r²SCAN run on Na2Zn(N3)4 in #12 finished: formation energy = 0.1 eV per atom
HSE run on Li4CaP2 in #166 finished: formation energy = -0.9 eV per atom